First-principles data

At the PBEsol on HSE06 geometries level, substitutional manganese on the gallium site in wurtzite GaN (charge +1, spin 3/2, about Cs symmetry, nucleus: Ga with 4 N at 1.93 to 2.02 Å, 3.18 Å from the atom with the most spin) (remark: the isotropic part lacks core polarization) shows an isotropic ⁶⁹Ga hyperfine coupling a of 20.3 MHz and an axial ⁶⁹Ga hyperfine coupling b (A∥ = a + 2b) of 1.30 MHz.